DFT results

r2SCAN+rVV10 predicts that trigonal NiTe2 (0001) covered by cubic HfC (100) has a work of separation of 0.861 J/m², a shortest distance across of 3.01 Å and a contact potential of -0.468 eV.
r2SCAN+rVV10 predicts that Fm-3m Pt(111) on Cmc21 WP2(111) has a work of separation of 3.63 J/m², a shortest distance across of 2.20 Å and a contact potential of 1.20 eV.
r2SCAN+rVV10 gives trigonal MgI2 (0001) covered by monoclinic Ir4Si5 (100) (remark: this method failed a lab check: work of separation) a work of separation of 0.287 J/m².
r2SCAN+rVV10 with HSE06 band edges gives Fm-3m SrS(100) on Pm-3m BaSnO3(100) a valence offset (film less substrate) of 1.89 eV and a conduction offset (film less substrate) of 2.72 eV.
r2SCAN+rVV10 predicts that B3 AlSb (111)B covered by hexagonal NdGa2 (0001), lattice match 3 has a shortest distance across of 3.17 Å and an interface dipole of -1.98 eV.
r2SCAN+rVV10 predicts that Fm-3m Au(100) on Pm-3m LaPd3(100), fit 3 has a work of separation of 3.52 J/m², a shortest distance across of 2.80 Å and a contact potential of 0.389 eV.
r2SCAN+rVV10 with HSE06 band edges predicts that Fm-3m BaF2(110) on Pbcn MgTe2O5(001) has a valence offset (film less substrate) of -3.45 eV and a conduction offset (film less substrate) of 2.11 eV.
r2SCAN+rVV10 gives orthorhombic CN2Ta6 (Pbcn) a density of 15.58 g/cm³, an energy above competing phases of 10 meV/atom, a cohesive energy of 8.45 eV/atom and a states at Fermi level of 0.33 per eV per atom.
r2SCAN+rVV10 with HSE06 band edges predicts that a hexagonal BN (0001)/cubic BP (110) stack, lattice match 3 has a valence offset (film less substrate) of -0.665 eV and a conduction offset (film less substrate) of 2.90 eV.
r2SCAN+rVV10 predicts that tetragonal InPS4 (100) covered by hexagonal InN (11-20) has a work of separation of 0.565 J/m², a shortest distance across of 1.71 Å and an interface dipole of -0.915 eV.
HSE06 + spin-orbit coupling predicts that the Ga0.375Al0.625N/Al0.875In0.125N heterojunction, coherently strained to (0001)-oriented AlN has an electron barrier from the first layer into the second of -0.179 eV, a theoretical first layer's gap of 4.69 eV and a theoretical second layer's gap of 4.46 eV.
r2SCAN+rVV10 gives cubic InP (111)A covered by cubic PbF2 (111), lattice match 3 a work of separation of 0.750 J/m², a shortest distance across of 2.27 Å and an interface dipole of -0.394 eV.